Relaxed structures from a DFT study of a free-standing (001) film of 6 cation layers cut from antipolar orthorhombic (Pbca) Hf0.5Zr0.5O2; indexed on a 10.0 × 5.2 × 5.1 Å cell, Hf and Zr in alternate planes, bare, doped with 1 La for Hf and 1 interstitial H per 53 Å² cell

They can include metastable forms, forms that only their symmetry keeps from distorting, and reference structures, such as a clean host or a free molecule. Many lattices were held, and may come from another functional. Learned potentials proposed many of the starting structures, and made any amorphous part.

A film (1 H, 11 Hf, 1 La, 48 O and 12 Zr atoms), relaxed in r2SCAN+rVV10:
73
Lattice="5.238 0 0 0 10.0239 0 0 0 29" pbc="T T F"
O 1.558 4.983 6.992
O 4.238 9.967 6.984
O 1.847 1.861 7.638
O 4.474 3.024 7.726
Zr 2.61 3.618 8.118
Hf 0.021 1.263 8.157
Hf 0.423 5.995 8.246
Zr 3.04 8.95 8.182
O 4.601 7.793 8.707
O 1.975 7.132 8.778
O 3.966 5.195 9.284
O 1.347 9.764 9.259
O 3.877 0.214 9.483
O 1.272 4.701 9.507
O 0.585 2.011 10.156
O 3.179 2.87 10.184
Hf 2.513 6.109 10.641
Zr 5.133 8.778 10.629
Hf 2.384 1.094 10.707
Zr 4.993 3.773 10.691
O 3.313 7.873 11.237
O 0.702 7.03 11.272
O 4.01 0.173 11.925
O 3.905 5.207 11.926
O 1.274 9.725 11.907
O 1.393 4.733 11.954
O 1.97 2.002 12.63
O 4.604 2.864 12.642
Hf 0.175 1.078 13.222
Zr 2.801 3.782 13.222
Hf 0.23 6.083 13.182
Zr 2.831 8.795 13.173
O 2.001 7.028 13.79
O 4.628 7.865 13.761
O 3.874 0.182 14.441
O 1.375 9.746 14.448
O 1.277 4.721 14.49
O 4.008 5.191 14.466
O 0.648 2.017 15.155
O 3.273 2.855 15.153
Hf 2.444 1.097 15.723
Hf 2.471 6.108 15.71
Zr 5.057 8.757 15.694
Zr 5.075 3.798 15.766
O 0.64 6.99 16.246
O 3.247 7.895 16.26
O 3.988 0.205 16.93
O 3.894 5.183 17
O 1.279 9.738 16.985
O 1.398 4.746 17.053
O 1.974 2.073 17.71
O 4.618 2.862 17.687
Hf 0.179 1.051 18.153
Hf 0.215 6.142 18.187
Zr 2.83 8.918 18.31
Zr 2.851 3.811 18.351
O 4.67 7.982 18.617
O 1.962 7.127 18.708
O 3.999 0.312 19.452
O 3.957 5.417 19.469
O 1.347 9.987 19.597
O 1.274 4.79 19.688
O 3.536 2.987 20.252
Hf 2.453 6.403 20.677
Zr 5.129 8.756 20.661
O 3.122 8.299 20.866
Zr 4.853 4.333 21.023
O 0.587 6.894 21.238
La 2.759 1.038 21.266
O 0.71 2.684 21.767
O 4.935 0.176 21.976
H 0.242 1.838 21.989
O 3.445 5.278 22.016

A film (1 H, 11 Hf, 1 La, 48 O and 12 Zr atoms), relaxed in r2SCAN+rVV10:
73
Lattice="5.238 0 0 0 10.0239 0 0 0 30.3" pbc="T T F"
O 4.113 0.039 7.019
O 1.439 5.085 7.041
O 1.722 1.961 7.672
O 4.35 3.124 7.759
Hf 5.135 1.36 8.192
Zr 2.488 3.712 8.16
Zr 2.92 9.042 8.217
Hf 0.302 6.088 8.298
O 4.481 7.884 8.742
O 1.849 7.225 8.84
O 3.848 5.292 9.344
O 1.226 9.86 9.284
O 3.758 0.303 9.515
O 1.151 4.792 9.56
O 0.463 2.106 10.191
O 3.06 2.963 10.211
Hf 2.267 1.187 10.737
Zr 4.868 3.863 10.74
Hf 2.387 6.191 10.697
Zr 5.02 8.863 10.662
O 0.59 7.125 11.344
O 3.199 7.953 11.28
O 3.893 0.258 11.948
O 1.16 9.817 11.926
O 1.27 4.823 12.018
O 3.777 5.3 11.998
O 1.858 2.099 12.656
O 4.475 2.957 12.666
Hf 0.059 1.177 13.239
Zr 2.717 8.868 13.195
Zr 2.683 3.873 13.289
Hf 0.105 6.153 13.254
O 4.495 7.928 13.806
O 1.855 7.13 13.905
O 1.259 9.829 14.445
O 3.773 0.244 14.453
O 1.146 4.805 14.57
O 3.884 5.279 14.573
O 0.532 2.12 15.14
O 3.181 2.93 15.172
Hf 2.342 1.16 15.722
Zr 4.99 8.848 15.703
Hf 2.313 6.192 15.813
Zr 4.937 3.855 15.851
O 3.176 7.951 16.347
O 0.513 7.102 16.426
O 3.942 0.258 16.964
O 1.196 9.82 16.971
O 1.228 4.812 17.106
O 3.711 5.272 17.161
O 1.893 2.163 17.51
O 4.469 2.931 17.838
Hf 0.176 1.162 18.238
Zr 2.77 8.921 18.246
Zr 2.593 3.876 18.371
Hf 0.072 6.158 18.412
O 1.767 7.237 18.82
O 4.319 7.815 19.07
O 3.906 0.405 19.504
O 1.314 9.82 19.492
O 1.247 4.895 19.66
O 3.947 4.966 19.767
O 1.103 2.278 19.927
Zr 5.154 3.623 20.812
Zr 5.062 9.034 20.904
Hf 2.384 0.889 20.967
La 2.479 6.573 21.018
O 3.571 2.527 21.299
O 0.374 7.234 21.435
O 3.138 8.998 21.515
O 0.772 0.392 22.009
O 0.91 4.421 22.38
H 0.953 4.092 23.281

A film (1 H, 11 Hf, 1 La, 48 O and 12 Zr atoms), relaxed in r2SCAN+rVV10:
73
Lattice="5.238 0 0 0 10.0239 0 0 0 29.1" pbc="T T F"
O 4.209 0.037 7.017
O 1.53 5.077 7.02
O 1.818 1.955 7.669
O 4.446 3.117 7.754
Zr 2.582 3.712 8.147
Hf 5.231 1.357 8.189
Zr 3.015 9.042 8.215
Hf 0.394 6.088 8.275
O 4.575 7.886 8.741
O 1.948 7.224 8.806
O 3.937 5.288 9.313
O 1.321 9.857 9.292
O 3.852 0.305 9.519
O 1.242 4.793 9.535
O 0.556 2.103 10.187
O 3.152 2.962 10.209
Hf 2.356 1.186 10.737
Zr 4.964 3.865 10.721
Hf 2.484 6.205 10.668
Zr 5.106 8.873 10.664
O 0.672 7.122 11.299
O 3.286 7.965 11.274
O 1.249 9.816 11.941
O 3.981 0.269 11.966
O 1.364 4.829 11.978
O 3.871 5.298 11.954
O 1.943 2.098 12.648
O 4.57 2.959 12.677
Hf 0.186 6.18 13.206
Zr 2.821 8.897 13.212
Hf 0.156 1.177 13.253
Zr 2.762 3.878 13.252
O 1.965 7.128 13.828
O 4.603 7.959 13.794
O 3.868 0.276 14.5
O 1.225 4.819 14.503
O 3.964 5.277 14.494
O 1.361 9.835 14.483
O 0.635 2.119 15.146
O 3.234 2.945 15.202
Hf 2.411 6.227 15.725
Zr 5.072 8.883 15.742
Hf 2.42 1.166 15.791
Zr 5.024 3.857 15.769
O 0.607 7.1 16.326
O 3.233 8 16.278
O 1.328 4.806 17
O 3.837 5.279 17.024
O 1.252 9.852 17.029
O 4.003 0.278 17.053
O 1.937 2.145 17.64
O 4.548 2.922 17.821
Zr 2.719 3.933 18.245
Zr 2.833 8.888 18.248
Hf 0.185 6.099 18.3
Hf 0.212 1.182 18.379
O 1.975 7.093 18.684
O 4.566 7.865 18.807
O 1.314 9.662 19.504
O 1.349 4.803 19.592
O 3.974 5.134 19.569
O 3.9 0.302 19.654
O 1.088 2.137 20.238
Zr 2.518 6.356 20.713
Zr 5.091 8.644 20.783
Hf 2.24 0.74 21
O 0.546 6.781 21.192
O 3.148 8.3 21.21
La 5.057 4.094 21.366
O 3.726 1.902 21.944
O 3.052 5.029 22.024
O 0.745 9.947 22.037
H 4.498 1.313 22.083

A film (1 H, 11 Hf, 1 La, 48 O and 12 Zr atoms), relaxed in r2SCAN+rVV10:
73
Lattice="5.238 0 0 0 10.0239 0 0 0 29.3" pbc="T T F"
O 1.572 4.878 7.041
O 4.244 9.856 7.021
O 1.854 1.752 7.668
O 4.483 2.916 7.752
Hf 0.03 1.155 8.192
Zr 2.622 3.504 8.158
Zr 3.05 8.838 8.218
Hf 0.434 5.881 8.296
O 4.61 7.676 8.742
O 1.976 7.021 8.85
O 3.978 5.084 9.336
O 1.358 9.653 9.286
O 3.89 0.094 9.521
O 1.284 4.588 9.561
O 0.596 1.898 10.183
O 3.19 2.753 10.203
Hf 2.396 0.981 10.74
Zr 4.999 3.658 10.735
Hf 2.518 5.978 10.702
Zr 5.154 8.655 10.658
O 3.344 7.736 11.284
O 0.729 6.928 11.365
O 1.288 9.603 11.931
O 4.019 0.035 11.96
O 1.399 4.61 12.024
O 3.918 5.091 11.984
O 4.598 2.73 12.638
O 1.982 1.875 12.651
Hf 0.184 0.962 13.239
Zr 2.842 8.645 13.186
Zr 2.824 3.663 13.28
Hf 0.248 5.957 13.268
O 2.018 6.912 13.894
O 4.592 7.693 13.887
O 4.032 5.055 14.529
O 1.371 9.576 14.472
O 3.891 10.023 14.489
O 1.306 4.606 14.593
O 0.647 1.901 15.084
O 3.305 2.686 15.125
Hf 2.423 0.946 15.674
Zr 5.068 3.677 15.829
Hf 2.436 5.978 15.839
Zr 5.069 8.663 15.771
O 0.756 6.982 16.341
O 3.428 7.636 16.753
O 3.776 4.952 17.022
O 4.02 0.074 17.07
O 1.251 9.587 17.062
O 1.315 4.605 17.196
O 1.937 1.868 17.404
O 4.552 2.72 17.693
Zr 2.721 3.514 18.241
Hf 0.257 1.063 18.304
Zr 2.796 8.936 18.4
La 5.134 6.166 18.573
O 1.849 7.253 19.206
O 3.946 0.68 19.677
O 1.486 2.546 19.737
O 4.137 8.038 19.727
O 1.343 9.87 19.678
O 3.471 4.686 19.763
H 1.154 4.049 20.543
O 0.75 4.883 20.897
Hf 2.355 1.275 21.086
Hf 2.465 7.447 21.18
Zr 5.035 9.427 21.215
Zr 4.119 4.442 21.598
O 3.1 9.317 21.829
O 0.694 7.8 21.86
O 3.36 2.697 22.021
O 0.708 0.912 22.078
O 3.291 6.053 22.279

A film (1 H, 11 Hf, 1 La, 48 O and 12 Zr atoms), relaxed in r2SCAN+rVV10:
73
Lattice="5.238 0 0 0 10.0239 0 0 0 29.4" pbc="T T F"
O 1.556 4.934 7.032
O 4.222 9.911 7.007
O 1.833 1.809 7.663
O 4.464 2.972 7.743
Hf 0.008 1.208 8.181
Zr 2.604 3.56 8.151
Zr 3.028 8.889 8.202
Hf 0.414 5.933 8.287
O 4.589 7.728 8.723
O 1.955 7.073 8.84
O 3.958 5.136 9.332
O 1.335 9.706 9.268
O 3.866 0.146 9.504
O 1.262 4.638 9.553
O 0.572 1.949 10.178
O 3.169 2.807 10.197
Zr 5.132 8.702 10.64
Hf 2.374 1.032 10.726
Zr 4.978 3.709 10.73
Hf 2.497 6.028 10.693
O 0.703 6.974 11.347
O 3.318 7.789 11.266
O 3.997 0.089 11.938
O 1.265 9.655 11.908
O 1.376 4.66 12.017
O 3.893 5.142 11.982
O 1.96 1.928 12.647
O 4.575 2.786 12.64
Hf 0.156 1.009 13.224
Zr 2.813 8.7 13.169
Zr 2.798 3.71 13.278
Hf 0.225 6.007 13.255
O 1.996 6.96 13.872
O 4.581 7.755 13.85
O 1.341 9.641 14.439
O 3.858 0.061 14.459
O 4.01 5.114 14.533
O 1.28 4.656 14.586
O 0.611 1.955 15.09
O 3.273 2.76 15.144
Hf 2.394 1.001 15.666
Zr 5.041 8.698 15.739
Zr 5.053 3.731 15.83
Hf 2.428 6.028 15.819
O 0.719 7.01 16.326
O 3.358 7.715 16.605
O 3.956 0.16 16.994
O 3.775 5.026 17.049
O 1.259 9.631 16.991
O 1.32 4.663 17.213
O 1.892 1.931 17.445
O 4.544 2.758 17.683
Hf 0.182 1.019 18.199
Zr 2.737 3.563 18.254
Zr 2.815 8.965 18.387
La 5.164 6.242 18.524
O 4.684 8.451 19.01
O 2.228 7.162 19.212
O 1.415 0.015 19.576
O 3.964 0.819 19.705
O 3.652 4.688 19.811
O 1.563 2.766 19.867
H 1.427 4.294 20.59
O 0.986 5.117 20.931
Hf 2.357 1.345 21.007
Zr 5.065 9.351 20.981
Hf 2.296 7.039 21.234
O 3.115 8.9 21.423
Zr 4.336 4.355 21.609
O 0.516 7.621 21.661
O 0.779 0.721 22.017
O 3.496 2.646 22.025
O 3.381 5.819 22.393

A film (1 H, 11 Hf, 1 La, 48 O and 12 Zr atoms), relaxed in r2SCAN+rVV10:
73
Lattice="5.238 0 0 0 10.0239 0 0 0 29.3" pbc="T T F"
O 1.541 4.998 7.049
O 4.201 9.973 7.005
O 1.817 1.872 7.688
O 4.445 3.036 7.709
Hf 5.219 1.277 8.178
Zr 2.598 3.626 8.157
Zr 3.017 8.946 8.202
Hf 0.4 5.986 8.311
O 4.577 7.782 8.721
O 1.943 7.132 8.859
O 1.316 9.765 9.258
O 3.947 5.193 9.356
O 3.854 0.198 9.503
O 1.251 4.691 9.578
O 0.544 2.017 10.175
O 3.174 2.863 10.184
Zr 5.135 8.745 10.639
Hf 2.346 1.106 10.69
Hf 2.476 6.101 10.706
Zr 4.964 3.775 10.769
O 0.679 7.017 11.338
O 3.325 7.853 11.288
O 4 0.18 11.93
O 1.277 9.707 11.907
O 3.86 5.211 12.013
O 1.348 4.728 12.058
O 1.951 1.997 12.591
O 4.562 2.868 12.692
Hf 0.188 1.084 13.214
Zr 2.887 8.914 13.172
Hf 0.156 6.041 13.285
Zr 2.748 3.756 13.357
H 2.782 6.427 13.696
O 2.04 7.064 13.791
O 4.623 7.851 13.855
O 3.872 0.174 14.502
O 3.872 5.317 14.537
O 1.395 9.607 14.48
O 1.301 4.882 14.626
O 0.624 1.818 15.03
O 3.095 2.802 15.152
Hf 2.364 1.039 15.769
Zr 5.076 8.831 15.804
La 5.096 3.68 16.076
Zr 2.483 6.124 16.058
O 3.272 7.98 16.449
O 0.674 7.115 16.521
O 3.97 0.315 17.109
O 1.238 9.794 17.11
O 3.929 5.415 17.27
O 1.628 2.251 17.465
O 1.45 4.887 17.507
O 4.222 2.835 18.344
Zr 2.831 8.917 18.382
Hf 0.151 1.146 18.452
Hf 0.13 6.19 18.51
Zr 2.431 3.648 18.829
O 1.953 7.212 19.013
O 4.576 7.966 19.038
O 1.339 9.822 19.62
O 3.903 0.346 19.771
O 3.766 5.255 19.764
O 1.212 2.322 19.992
O 1.122 4.973 20.133
Hf 2.327 1.001 21.01
Hf 2.462 6.611 20.98
Zr 5.138 8.873 21.011
O 3.501 2.709 21.256
Zr 4.654 4.303 21.272
O 3.197 8.465 21.427
O 0.651 7.136 21.586
O 0.848 0.269 22.104
O 3.492 5.451 22.295

A film (1 H, 11 Hf, 1 La, 48 O and 12 Zr atoms), relaxed in r2SCAN+rVV10:
73
Lattice="5.238 0 0 0 10.0239 0 0 0 29.2" pbc="T T F"
O 1.577 5.016 6.988
O 4.273 10.003 7.018
O 1.877 1.895 7.644
O 4.5 3.052 7.77
Zr 2.628 3.658 8.126
Hf 0.06 1.296 8.187
Hf 0.447 6.043 8.238
Zr 3.074 8.997 8.219
O 2.01 7.178 8.759
O 4.628 7.839 8.755
O 3.987 5.236 9.257
O 1.383 9.804 9.301
O 3.91 0.262 9.532
O 1.294 4.753 9.494
O 0.619 2.048 10.17
O 3.187 2.921 10.217
Hf 2.553 6.169 10.618
Zr 5.019 3.81 10.678
Zr 5.155 8.845 10.679
Hf 2.407 1.13 10.755
O 0.757 7.099 11.271
O 3.356 7.906 11.293
O 1.424 4.801 11.918
O 3.947 5.26 11.889
O 4.017 0.222 12.006
O 1.303 9.759 11.952
O 4.621 2.896 12.63
O 1.978 2.033 12.663
Zr 2.826 3.826 13.139
Hf 0.246 6.163 13.149
Hf 0.2 1.097 13.297
Zr 2.882 8.83 13.251
O 4.659 7.873 13.817
O 1.996 7.086 13.909
O 1.221 4.768 14.436
O 4.021 5.336 14.429
O 1.378 9.716 14.496
O 3.993 0.077 14.586
O 0.469 2.085 15.125
O 3.148 3.213 15.089
Zr 5.003 3.848 15.685
Hf 2.44 5.915 15.683
Zr 0.008 8.779 15.777
La 2.547 1.249 16.033
H 2.576 8.399 16.273
O 0.694 6.915 16.404
O 3.332 7.758 16.35
O 1.354 4.583 17.068
O 3.867 5.176 17.082
O 1.54 9.338 17.089
O 4.234 9.998 17.449
O 4.269 2.648 17.457
O 1.62 2.037 18.311
Hf 0.237 6.021 18.282
Zr 2.791 3.76 18.418
Zr 2.845 8.775 18.569
Hf 5.035 1.295 18.807
O 1.944 7.018 19.038
O 4.608 7.701 18.985
O 3.992 5.15 19.578
O 1.299 4.624 19.704
O 1.159 9.758 19.669
O 3.844 2.603 19.993
O 3.78 0 20.11
Hf 2.539 6.058 20.913
Zr 4.978 3.975 21.022
Zr 5.182 8.28 20.97
Hf 2.064 0.69 21.144
O 0.916 2.26 21.218
O 0.637 6.419 21.479
O 3.337 7.778 21.477
O 3.446 4.671 22.056
O 1.008 9.505 22.212

A film (1 H, 11 Hf, 1 La, 48 O and 12 Zr atoms), relaxed in r2SCAN+rVV10:
73
Lattice="5.238 0 0 0 10.0239 0 0 0 29.2" pbc="T T F"
O 4.203 0.31 7.007
O 1.745 5.209 7.088
O 1.868 2.093 7.666
O 4.577 3.369 7.746
Zr 3.12 9.201 8.142
Hf 0.044 1.534 8.219
Zr 2.68 3.797 8.221
Hf 0.337 5.974 8.222
O 4.494 7.76 8.24
O 1.601 7.308 9.12
O 1.382 9.964 9.099
O 3.966 5.33 9.432
O 3.984 0.26 9.567
O 1.26 4.807 9.605
O 0.543 2.204 10.167
O 3.199 2.974 10.222
Zr 0.225 8.516 10.301
Hf 2.265 1.252 10.749
Hf 2.504 6.132 10.768
Zr 4.99 3.92 10.888
O 3.616 7.889 10.904
H 4.525 0.566 11.318
O 0.98 7.207 11.668
O 1.003 9.887 11.708
O 3.858 0.624 12.02
O 1.376 4.772 12.098
O 3.886 5.357 12.104
O 1.881 2.099 12.694
O 4.583 3.032 12.792
La 2.724 8.682 13.144
Zr 2.765 3.833 13.446
Zr 0.115 1.221 13.52
Hf 0.241 6.039 13.48
O 4.75 7.799 14.037
O 2.016 6.812 14.139
O 1.295 9.84 14.611
O 3.891 0.203 14.665
O 1.235 4.617 14.739
O 3.992 5.151 14.713
O 3.269 2.791 15.283
O 0.661 2.072 15.353
Hf 2.418 1.035 15.945
Zr 5.067 8.772 15.877
Zr 4.996 3.781 16.024
Hf 2.431 6.071 16
O 3.276 7.85 16.523
O 0.655 6.992 16.586
O 3.964 0.169 17.209
O 1.243 9.716 17.165
O 1.333 4.674 17.291
O 3.846 5.147 17.264
O 1.918 1.997 17.86
O 4.513 2.812 17.912
Zr 2.872 8.766 18.449
Hf 0.118 1.062 18.492
Hf 0.242 6.093 18.485
Zr 2.709 3.729 18.567
O 2.049 7.001 19.016
O 4.67 7.856 19.009
O 1.348 9.686 19.634
O 3.983 5.194 19.696
O 3.891 0.166 19.853
O 1.278 4.738 19.939
O 0.657 2.105 20.344
O 3.261 2.758 20.479
Hf 2.197 0.96 20.897
Zr 4.822 3.92 21.001
Hf 2.609 6.269 21.018
Zr 0.004 8.618 21.044
O 0.78 6.868 21.526
O 3.386 8.031 21.465
O 3.63 4.946 22.193
O 1.055 9.994 22.157

A film (1 H, 11 Hf, 1 La, 48 O and 12 Zr atoms), relaxed in r2SCAN+rVV10:
73
Lattice="5.238 0 0 0 10.0239 0 0 0 29.1" pbc="T T F"
O 1.479 4.694 6.981
O 4.418 9.786 7.032
O 1.929 1.577 7.624
O 4.452 2.842 7.635
Zr 2.615 3.429 8.122
Zr 2.956 9.05 8.11
Hf 0.065 1.168 8.199
Hf 0.476 5.852 8.173
O 1.893 7.243 8.246
O 3.991 5.049 9.034
O 4.254 7.662 9.016
O 1.351 9.706 9.372
O 3.865 0.181 9.527
O 1.377 4.775 9.546
O 0.584 2.007 10.136
O 3.134 2.756 10.106
Hf 2.845 6.487 10.2
Zr 4.853 3.716 10.686
Zr 5.123 8.856 10.705
Hf 2.366 1.047 10.831
O 1.004 7.105 10.863
H 1.858 4.492 11.296
O 3.574 5.126 11.638
O 3.575 7.793 11.565
O 3.982 0.242 12.019
O 1.199 4.356 11.995
O 1.25 9.682 12.036
O 1.931 1.954 12.701
O 4.473 2.876 12.673
La 0.079 6.312 13.085
Hf 0.134 1.139 13.378
Zr 2.84 8.963 13.418
Zr 2.703 3.742 13.458
O 2.128 7.203 13.988
O 4.657 8.233 14.029
O 1.263 4.804 14.62
O 3.879 5.179 14.561
O 1.359 9.888 14.639
O 3.836 0.401 14.661
O 0.646 2.193 15.188
O 3.239 2.917 15.313
Hf 2.428 6.219 15.815
Zr 5.021 3.936 15.878
Zr 5.04 8.931 15.933
Hf 2.363 1.196 15.953
O 0.648 7.144 16.458
O 3.243 8.011 16.485
O 3.85 5.329 17.116
O 3.926 0.343 17.208
O 1.333 4.846 17.163
O 1.205 9.897 17.181
O 1.873 2.18 17.819
O 4.522 2.995 17.828
Zr 2.718 3.92 18.436
Hf 0.225 6.241 18.364
Zr 2.856 8.914 18.432
Hf 0.079 1.251 18.486
O 2.014 7.158 18.948
O 4.679 8.023 18.909
O 3.961 5.368 19.584
O 1.339 9.859 19.609
O 3.883 0.319 19.846
O 1.252 4.887 19.813
O 0.627 2.26 20.344
O 3.243 2.92 20.354
Hf 2.185 1.122 20.869
Zr 4.8 4.078 20.891
Hf 2.575 6.403 20.93
Zr 0.003 8.762 20.985
O 3.371 8.161 21.353
O 0.758 7.001 21.47
O 1.054 0.101 22.119
O 3.601 5.082 22.095

A film (1 H, 11 Hf, 1 La, 48 O and 12 Zr atoms), relaxed in r2SCAN+rVV10:
73
Lattice="5.238 0 0 0 10.0239 0 0 0 29.2" pbc="T T F"
O 4.376 9.447 6.995
O 1.729 0.622 7.097
O 1.254 4.479 7.15
O 4.039 2.45 7.438
Zr 2.693 9.115 7.914
Hf 5.218 0.946 7.961
Hf 0.354 5.831 8.228
Zr 2.596 3.47 8.279
O 1.809 7.246 8.297
O 3.738 5.102 8.597
O 4.282 7.555 9.167
O 3.789 0.153 9.404
O 1.067 2.303 9.48
O 1.242 9.785 9.474
O 1.281 4.927 9.728
O 3.559 2.708 10.201
Hf 2.818 6.494 10.153
Hf 2.39 1.066 10.688
Zr 5.079 8.812 10.674
Zr 0.004 3.522 10.956
O 1.094 7.297 11.05
O 4.087 5.183 11.204
H 2.614 4.704 11.705
O 3.566 7.763 11.686
O 3.954 0.309 11.976
O 1.269 9.821 12.083
O 1.467 2.266 12.226
O 1.769 4.752 12.231
O 4.301 2.93 12.888
La 0.03 6.285 13.048
Hf 0.084 1.095 13.351
Zr 2.782 8.913 13.368
Zr 2.457 3.518 13.82
O 2.03 7.267 14.13
O 4.594 8.199 14.095
O 3.763 0.428 14.628
O 3.734 5.104 14.618
O 1.28 9.918 14.673
O 1.148 4.879 14.751
O 0.939 2.342 14.955
O 3.355 2.829 15.604
Hf 2.409 6.236 15.874
Hf 2.365 1.093 16.044
Zr 4.989 3.985 15.973
Zr 5.036 8.871 15.958
O 0.636 7.143 16.589
O 3.238 8.002 16.581
O 3.874 5.33 17.184
O 1.2 9.857 17.242
O 3.948 0.315 17.255
O 1.353 4.834 17.251
O 1.849 2.14 17.87
O 4.561 2.989 17.969
Zr 2.722 3.871 18.503
Hf 0.237 6.206 18.471
Zr 2.866 8.869 18.513
Hf 0.077 1.211 18.579
O 4.671 7.975 19.027
O 2.019 7.133 19.06
O 3.956 5.324 19.661
O 1.339 9.819 19.683
O 3.878 0.269 19.917
O 1.26 4.838 19.897
O 0.626 2.201 20.441
O 3.232 2.865 20.422
Hf 2.189 1.067 20.956
Zr 4.8 4.016 20.953
Hf 2.592 6.354 21.027
Zr 0.01 8.701 21.079
O 3.386 8.109 21.478
O 0.77 6.945 21.562
O 1.063 0.041 22.205
O 3.62 5.02 22.174
